rhombohedral Cd2SeTe (R3m), positive charge carriers (holes) | HSE06 + SOC | S (600 K, doping 1e+18 cm⁻³) 498 μV K⁻¹ | S (600 K, doping 1e+19 cm⁻³) 305 μV K⁻¹ | S (600 K, doping 1e+20 cm⁻³) 142 μV K⁻¹ | S (600 K, doping 1e+21 cm⁻³) 49 μV K⁻¹